crystal	space group	case	method	remark	ε(+2/+1) − E_VBM at ΔV/V = +1.5% (hydrostatic) [eV]	ε(+2/+1) − E_VBM at +2% biaxial (001) strain [eV]
alpha-quartz SiO₂	P3₂21, #154	phosphorus-for-silicon substitution complexed with a sulfur-for-oxygen substitution (PSi–SO), ground-state structure at each charge state q	DFT-HSE06	the pair may not be bound; the supercell may bias an open shell's anisotropy; a charge isn't stable at this strain; not checked against measurements	-0.001	-0.081